First-principles data

freestanding (011)-oriented monoclinic Hf0.5Zr0.5O2 (P21/c) thin film with a thickness of 8 cation layers, Hf and Zr in alternate planes, with 3 NH3 taken up on each face per 38 Å² cell by r²SCAN+rVV10 (remark: not checked against measurements; sensitive to the arrangement of H) → mean length of the bonds from μ_2-OH to cations on the lower-vacuum-level face 2.20 angstrom, ⟨q_Bader⟩ for OH coordinated by 2 cations on the lower-E_vac surface -0.71 e
a free-standing (111) film of 4 cation layers cut from brookite (Pbca) TiO2, indexed on a 9.2 × 5.4 × 5.1 Å cell, with 7 H2O taken up on each face per 74 Å² cell by r²SCAN+rVV10 (remark: not checked against measurements) → mean metal–ligand bond length of surface OH species attached to 2 metal centres 2.02 angstrom, mean Bader charge q_B of surface OH species shared by 2 metal centres -0.62 e, average net Bader charge of surface H2O not coordinated to any cation 0.01 e, mean H2O–cation bond distance for surface H2O with 1 cation neighbour 2.20 angstrom, average Bader charge of surface H2O bonded to 1 cation 0.02 e